Formula  Space group  Case  Theory  Theoretical band gap [eV]
Rb4ZrSe4  P-43m  ε_biax = +2% in the (110) plane, all other strains zero  GGA-PBEsol  2.49
Cs2Zn3N2Se  P6/mmm  -  HSE06@PBE  0.99